Simulation summary

crystal	space group	functional	result	lab value
magnesium germanium nitride	R3m	PBE+D3	K_0 118 GPa	-
4H-silicon carbide	-	GW (G0W0 from PBE)	calculated energy band gap 3.07 eV	band gap = 3.26 eV (4H, 300 K)